Calculated properties

Task: estimate the r2SCAN meta-GGA result for In1 Mg3 (R3̄m).
Answer: magnetic moment 0.0 μB/atom

Task: estimate the constrained RPA (on PBEsol's bands without spin) result for O5 V1 W1 (P4/n).
Answer: repulsion U in the frontier d bands by constrained RPA 2.5 eV, ratio U/W of the frontier d bands by constrained RPA 2.21 and ratio of the cost of moving an electron between two ions to its orbitals' spread by hopping 2.34

Q: What does HSE06 hybrid DFT give for Li2 O4 Rb2 Sn1 (P1̄)?
A: The calculated least direct gap is 4.23 eV and the density is 4.09 g/cm³.

Q: What does r2SCAN+rVV10 give for Ge1 O3 Pb1 (R3̄)?
A: The density is 7.25 g/cm³, the energy above competing phases is -16 meV/atom and the cohesive energy is 4.83 eV/atom.
Experimentally, Ge1 O3 Pb1 (phase not stated) has a density of 6.54 g/cm³ (single crystal).